- RhAu4 (Immm): HSE06 calculated band gap Eg 0.00 eV
- Cd2Sn3O8 (C2/m): RS-DDH calculated minimum vertical band gap 3.376 eV